{"compound": "perovskite SrZrO₃ with 1 Bi and 1 Li both substituting for Sr per 8 formula units", "system": "most stable of the arrangements considered, mechanically free, symmetry Pm, pseudocubic a, b, c from shortest to longest", "method": "LDA", "remark": "not checked against measurements; the cell is polar, so this may be a frozen ferroelectric's response; includes local shifts around the defects", "ionic polarization from formal charges [μC/cm²]": 12.0}
{"compound": "HfO₂ (amorphous, 6.7 surface OH per nm²)", "system": "surface O atom (bonded to H and Hf, and to Al of the adsorbate; accepting an H bond from O; 2.0 Å below the adsorbate-free surface's top heavy atom) beside the adsorbed product of the step O-H* + AlMe2(OiPr) → O-AlMe(OiPr)* + CH4, coverage 0.84 × 10¹⁴ cm⁻²", "method": "r2SCAN ΔSCF on r2SCAN+rVV10 geometries", "remark": "its lab check passed, but had no case like this; one small patch, and a learned potential made the glass; the product may have lower forms", "core-level O 1s binding energy (from the vacuum level of the adsorbate-free surface, calibrated to one measured line) [eV]": 536.68, "core-level O 1s binding-energy shift (relative to the substrate's own line) [eV]": 2.33, "initial-state part of the O 1s shift (relative to the substrate's own line) [eV]": 1.08, "final-state (screening) part of the O 1s shift (relative to the substrate's own line) [eV]": 1.25}
{"compound": "near-interface Al_In plus F in an a-HfO₂/a-In₂O₃ stack", "system": "distance from interface 1 into the amorphous In₂O₃: 3.0 Å", "method": "HSE06", "remark": "one site in one model; this method missed its lab check", "isotropic O-17 hyperfine coupling of the atom with the most spin (charge state 0) [MHz]": -73.7}
{"compound": "H interstitial in the interfacial region of Al₂O₃ on In-terminated (001) InP", "system": "0.5 Å into the amorphous Al2O3 from interface 2, the lower cation-terminated (001) face of InP against Al2O3, bonded to 1 O at charge +1", "method": "r2SCAN", "remark": "one site in one model; shallow levels aren't counted; includes a wider rearrangement of the stack", "stable charge across the gap of InP [e]": 1}
{"compound": "GaAs", "space_group": "#216", "system": "Ga on As's site at the Ga core of the perfect 60° dislocation, Burgers vector 1/2⟨110⟩, line along ⟨110⟩, glide plane (111), core structure: glide set, with a 5/7 ring and a single period, one defect per 16.0 Å of line", "method": "HSE06 on r2SCAN geometries", "remark": "not checked against measurements", "most stable charge state (at the core, Fermi level at mid-gap) [e]": -2, "most stable charge state (in the bulk, Fermi level at mid-gap) [e]": -1, "transition level above the bulk valence band (+1/0, in the bulk) [eV]": 0.13, "transition level above the bulk valence band (0/-1, in the bulk) [eV]": 0.33, "transition level above the bulk valence band (-1/-2, in the bulk) [eV]": 0.73}
{"compound": "ZrSiO₄", "space_group": "#141", "system": "oxygen-site nitrogen (NO), total spin moment of 1 μB in the +2 charge state and 0 μB in the +1 charge state, with a metastable structure in the +2 charge state", "method": "DD-r2SCAN", "remark": "one charge is never the lowest (negative U); the same atoms are lower as another defect; such values missed their lab check", "relaxation energy (charge +2, from the geometry of charge +1) [eV]": 1.43, "Huang Rhys factor (charge +2, from the geometry of charge +1)": 28, "effective phonon energy (charge +2, along the +2/+1 configuration coordinate) [meV]": 46, "relaxation energy (charge +1, from the geometry of charge +2) [eV]": 1.52, "Huang Rhys factor (charge +1, from the geometry of charge +2)": 27, "effective phonon energy (charge +1, along the +2/+1 configuration coordinate) [meV]": 50}
{"compound": "dissociation of adsorbed MoO₂Br₂ into adsorbed MoOBr₂ and O on CH₃-precovered Mo(321) (7.2 CH₃ per nm²)", "system": "surface cell area 1.11 nm²", "method": "harmonic transition-state theory on r2SCAN+rVV10//rev-vdW-DF2", "remark": "the same calculation in rev-vdW-DF2 missed its lab check on clean surfaces' barriers; the barrier may be too high, as the path starts above the reactants' lowest state; the layer rearranges into a higher form than its reference, and a lower one may exist; the search may have missed a lower arrangement of the layer; may be too fast, as any rise to the separated fragments isn't counted", "log10 of the reaction probability per collision from the gas (300 °C, if the layer doesn't block it)": 0.0}
{"compound": "monoclinic ZrO2", "space_group": "P21/c", "system": "Sr on Zr's site, net spin 2 μB at charge +2 and 1 μB at charge +1, in a metastable form at charge +1", "method": "HISS", "remark": "the same atoms are lower as another defect; the host also self-traps holes; from an extrapolated curve; such barriers missed their lab check, and real ones can be far lower", "classical capture barrier from the configuration-coordinate curves (hole capture at charge +1) [eV]": 0.05, "Marcus capture barrier (hole capture at charge +1) [eV]": 0.05}
{"compound": "uncovered (0001) face of cobalt", "system": "surface Co atom (bonded to 9 Co, and to Al of the adsorbate; 0.1 Å above the adsorbate-free surface's top heavy atom; one of 2 alike) beside intact adsorbed AlEt3, coverage 1.19 × 10¹⁴ cm⁻²", "method": "RPBE ΔSCF on r2SCAN+rVV10 geometries", "remark": "its lab check passed, but had no case like this; partly dissociated, with a bond stretched by over 18%; at best metastable, as a reacted form is lower; about the mean of a spin-split line", "core-level Co 2p3/2 binding-energy shift (relative to the substrate's own line) [eV]": -0.13}
{"compound": "single NbOBr₂ sheet adopting the NbOI₂ crystal structure", "system": "at -1% biaxial strain, uniform polarization reversal at fixed lattice, s is the path length over all atoms", "method": "r2SCAN+rVV10", "remark": "not checked against measurements", "polar displacement of the metals along the metal-oxygen chain axis at s = 0.09 Å [Å]": 0.02, "polar displacement of the metals along the metal-oxygen chain axis at s = 0.15 Å [Å]": -0.02, "polar displacement of the metals along the metal-oxygen chain axis at s = 0.24 Å [Å]": -0.07, "polar displacement of the metals along the metal-oxygen chain axis at s = 0.3 Å [Å]": -0.04, "polar displacement of the metals along the metal-oxygen chain axis at s = 0.37 Å [Å]": 0.00}
{"compound": "uncharged 180° domain wall in a CuInP2S6-type monolayer of CuBiP2S6", "system": "started between two rows of mobile ions, two walls per 2 cells", "method": "PBEsol", "remark": "not checked against measurements; the wall may be at a saddle, and functionals differ widely", "wall energy (negative if stripes are preferred) [meV/Å]": 1.10, "peak polar displacement between the walls as a share of the uniform layer's": 0.96}
{"compound": "hydroxylated bixbyite Y₂O₃(111) with 3.1 bridging OH/nm²", "system": "reaction O-H* + Si2Cl6 → O-Si(SiCl3)Cl2* + HCl (first ligand exchange; SiCl3 = trichlorosilyl), 1.94 nm² surface cell", "method": "HSE06-D3(BJ)//r2SCAN+rVV10", "remark": "not checked against measurements", "adsorption energy before reaction (negative if bound) [eV]": -3.13, "reaction energy (from the separated reactants to the separated products, at the best site found) [eV]": -1.65}
{"compound": "Al-O bond breaking by acid hydrolysis (H₃O⁺, aqueous) in the AlCl₂(H₂O)-OAl(OH)₂(H₂O) cluster model of Al₂O₃", "system": "extra explicit H2O: 3, etchant: 1 mol/L, reaction type: hydrolysis", "method": "ωB97M-V/C-PCM//B3LYP-D4", "remark": "this method missed its lab check; includes the metal's uptake of water; the metal may hold too few waters; forms with a further bridge, which can be much lower, were left out", "Gibbs energy of the reactant complex relative to the separated reactants (25 °C) [kJ/mol]": -60.8, "Gibbs energy of the transition state relative to the separated reactants (Al-O breaks, 25 °C) [kJ/mol]": -29.8, "Gibbs energy of the product complex relative to the separated reactants (25 °C) [kJ/mol]": -34.7}
{"compound": "the reaction Cu(hfac)(cod)(g) + Al(CH3CH(CH2)CH3)3(g) → CuAl(s) + cod(g) + 1/3 CH3C(CH2)CH3(g) + 14/3 CH2CCH2(g) + 5/3 CO(g) + 1/3 H2O(g) + 6 HF(g)", "system": "cod: 1,5-cyclooctadiene, hfac: hexafluoroacetylacetonate", "method": "ωB97M-V with measured sublimation enthalpies and rev-vdW-DF2's formation energy of the solid", "remark": "this method missed its lab check", "reaction enthalpy at 298 K [eV]": 8.59}
{"compound": "a-InZnO (In:Zn = 1:2)", "system": "O atom (bonded to 1 In and 3 Zn; 2.67 Å from the defect) at an O vacancy holding one H (charge -1; as H on metal; the missing O was bonded to 2 In and 2 Zn; nearest metals In at 1.9 Å, Zn at 2.1 Å, Zn at 2.1 Å, In at 2.2 Å and Zn at 3.5 Å)", "method": "LAK on r2SCAN geometries", "remark": "such values missed their lab check; a learned potential made the glass; it may ionize in a larger cell; metals trap two of the electrons, and in HSE06 such forms are almost never as stable as charge +1", "quadrupole coupling C_Q of ¹⁷O [MHz]": -4.03}
{"compound": "AlN(0001), with three F for every four top Al atoms", "system": "surface Al atom (bonded to 3 N, and to Cl of the adsorbate; 1.7 Å below the adsorbate-free surface's top heavy atom; one of 2 alike) beside intact adsorbed TiCl4, coverage 1.00 per nm²", "method": "HSE06 ΔSCF on r2SCAN+rVV10 geometries", "remark": "its lab check passed, but had no case like this; the slab has an unscreened polarization field; the slab's own field lowers the top's lines by roughly 0.55 eV against the substrate's; a bond of the surface opens", "core-level Al 2p3/2 binding-energy shift (relative to the substrate's own line) [eV]": 0.28}
{"compound": "vacuum-separated Hf₀.₅Zr₀.₅O₂ (101) slab containing 4 cation planes and constructed from the non-centrosymmetric orthorhombic structure (space group Pca2_1)", "system": "polarization along the c axis, alternating Hf/Zr layers, OH⁻ added to the positive side and H⁺ to the negative side, 1 of each per 37 Å² surface cell", "method": "r2SCAN+rVV10", "remark": "not checked against measurements", "change from the bulk in the spacing between cation layers 2 and 3 (counted from the polarization's positive face) [%]": 6.8, "change from the bulk in the spacing between cation layers 3 and 4 (counted from the polarization's positive face) [%]": -12.1}
{"compound": "argutite (GeO₂)", "system": "germanium-site cobalt (CoGe), total spin moment of 2 μB in the -1 charge state and 3 μB in the -2 charge state, with a metastable structure in the -1 charge state", "method": "HSE06", "remark": "a lower electronic state was found; such energies were too low in their lab check", "vertical photoionization energy (electron release from charge -2) [eV]": 2.12, "vertical emission energy if radiative (hole capture at charge -2) [eV]": 1.65}
{"compound": "2×1-reconstructed (100) face of silicon with one hydrogen atom chemisorbed on every dimer atom", "system": "band of the Hf-N stretch of N bonded to two C and Hf (mixed with the rock of CH3 bonded to C; skeletal bend at N bonded to two C and Hf; one mode per cell) at the reacting site after the step Si-H* + Hf(NEt2)4 → Si-Hf(NEt2)3* + HNEt2, cell area 1.2 nm²", "method": "PBEsol", "remark": "not checked against measurements; the product may have lower forms; rough, from few k-points", "infrared intensity (per cell, summed over both in-plane directions) [km/mol]": 14}
{"compound": "one H atom on free-standing monolayer h-BN with a four-atom hole (one B and its three neighbours)", "method": "RPBE-D3(0) on r2SCAN+rVV10 geometries", "remark": "barely checked against measurements", "binding energy (at its deepest site, against the free atom, positive if bound) [eV]": 1.52, "energy relative to ½ H2 (at its deepest site) [eV]": 0.77, "energy relative to an adatom on the pristine sheet (at its deepest site) [eV]": -1.47}
{"compound": "gas-phase abstraction Ru(MeCp)2 + CH3 → Ru(cyclo[C(CH2)CHCHCHCH])(MeCp) + CH4", "method": "transition-state theory with Eckart tunneling on ωB97M-V//ωB97X-D3(BJ)", "remark": "not checked against measurements", "log10 of the rate constant in cm³ molecule⁻¹ s⁻¹ (100 °C, high-pressure limit)": -18.0, "log10 of the rate constant in cm³ molecule⁻¹ s⁻¹ (200 °C, high-pressure limit)": -17.0, "log10 of the rate constant in cm³ molecule⁻¹ s⁻¹ (300 °C, high-pressure limit)": -16.3, "log10 of the rate constant in cm³ molecule⁻¹ s⁻¹ (400 °C, high-pressure limit)": -15.8}
{"compound": "gaseous GeMe3(OCH2CF3)", "system": "name: trimethyl(2,2,2-trifluoroethoxy)germane", "method": "G0W0@ωB97X-D3(BJ)//ωB97X-D3(BJ)", "binding energy of occupied level 13 (counted from the highest, with levels of like energy grouped) [eV]": 16.7, "binding energy of occupied level 14 (counted from the highest, with levels of like energy grouped) [eV]": 17.4, "binding energy of occupied level 15 (counted from the highest, with levels of like energy grouped) [eV]": 18.8}
{"compound": "α-Al₂O₃ (0001) (hydroxylated, bridging OH: 15.3 nm⁻²)", "system": "C atom (in a molecule with no bond to the surface; bonded to N and 2 C; C-N 1.37 Å, C-C 1.40 to 1.41 Å) of intact adsorbed benzotriazole, coverage 0.73 × 10¹⁴ cm⁻²", "method": "PBEsol ΔSCF on r2SCAN+rVV10 geometries", "remark": "its lab check passed, but had no case like this", "core-level C 1s binding energy (from the vacuum level of the adsorbate-free surface, calibrated to one measured line) [eV]": 290.13}
{"compound": "zinc-blende SiGe", "space_group": "F-43m", "system": "S on Si's site, an ordered alloy, charge +1, spin 1/2, about Td symmetry, nucleus: Ge with 4 Si at 2.39 to 2.40 Å, 3.93 Å from the atom with the most spin, mean of 12 alike", "method": "PBEsol on HSE06 geometries", "remark": "the isotropic part lacks core polarization", "isotropic ⁷³Ge hyperfine coupling a [MHz]": -1.59, "axial ⁷³Ge hyperfine coupling b (A∥ = a + 2b) [MHz]": -0.09}